amorphous-phase InGaZnO$_{4}$, In atom (neighbours O at 2.15, 2.17, 2.18, 2.21, 2.23 and 2.24 Å; nearest metal Zn at 3.07 Å; 6.02 Å from the defect) at an O vacancy holding one H (charge 0; as H on metal; the missing O was bonded to 2 In, 1 Ga and 1 Zn; nearest metals Ga at 2.1 Å, In at 2.2 Å, Zn at 2.3 Å, In at 2.3 Å and Zn at 3.3 Å) by r²SCAN (remark: not checked against measurements; a learned potential made the glass; the structure isn't a minimum in HSE06; it may ionize in a larger cell; this method's Ga and In couplings were 30 to 70% too small in two measured radicals; the isotropic part lacks core polarization; this form is never the stable one in HSE06) => isotropic part of the ¹¹⁵In hyperfine tensor 107 MHz, weakest principal hyperfine coupling to the indium-115 nucleus 106 MHz, intermediate-magnitude principal value of the ¹¹⁵In hyperfine tensor 106 MHz, ¹¹⁵In hyperfine coupling tensor principal component (largest in magnitude) 109 MHz